DFT results

PBE0-D3(BJ) predicts that the gas-phase reaction Si(allyl)(NMe2)3 → Si(NMe2)3 + allyl has a shortest Si–C bond distance to the departing ligand in the reactant of 1.890 angstrom, a largest Si-C separation between the centre and the leaving ligand in the reactant of 3.761 angstrom, a total Wiberg-Mayer bond order to the leaving ligand of 0.81, a relaxed force constant (1/compliance constant) of the scissile bond of 256 N/m, an atoms-in-molecules (AIM) charge on the leaving ligand in the reactant of -0.72 e and a ΔE_elec for dissociation into unrelaxed fragments of 386 kJ mol⁻¹.